Crystal, Case, Theory, Remark, "net GPC (Rh, 300 °C) [atoms/nm²]"
"thermal ALD of Rh on Rh(111) from RhCp(CO)2, then N2O", "doses: 10 Pa for 2 s then 100 Pa for 10 s, with 5 s purges", a mean-field microkinetic model on RPBE//rev-vdW-DF2 (worse than guessing on published processes), "this model missed its lab check; the model has no sink for the precursor's carbon, so any that stays limits growth; self-limited growth, with solid C favoured", 0.63